DFT results

orthorhombic La2Ti2O7 (space group Cmc2_1) by r2SCAN+SOC → mean electron effective mass 1.56 m_e
HfPtSi (space group F-43m) by GGA-PBE → mean electron effective mass 1.06 m_e
Mg3ScGaO6 (space group R3m) by GGA-PBEsol → mean electron effective mass 0.47 m_e
Ga7PAs6 (space group R3m) by GGA-PBE (remark: doubtful: the gap is so narrow that the bands may be inverted) → mean electron effective mass 0.02 m_e
CdI2-type SnSe2, shear strain of +3.6% between the [1-100] and [0001] directions by TASK (remark: doubtful) → mean electron effective mass 0.37 m_e; vs experiment: SnSe2 (P-3m1): electron mass 0.4 m_e (single crystal, effective mass, n-type, uncertainty 0.2)
ScIn4GaN6 (space group P3m1) by SCAN → mean electron effective mass 0.13 m_e
PbCdTe2 (space group R3m) by revPBE (remark: doubtful) → mean electron effective mass 0.51 m_e
Sc4GeTe7 (space group P-3m1) by r2SCAN+rVV10 → mean electron effective mass 0.66 m_e
alpha-SnCN2H5I3 (space group Amm2) by mBJ → mean electron effective mass 0.25 m_e
GaTe, 2D sheet, +1.6% equibiaxial in-plane strain by DFT-LDA → mean electron effective mass 0.26 m_e
Sr2HfSnO6 (space group Fm-3m) by r²SCAN → mean electron effective mass 0.36 m_e
HfSi7C8 (space group P3m1) by GLLB-SC → mean electron effective mass 1.47 m_e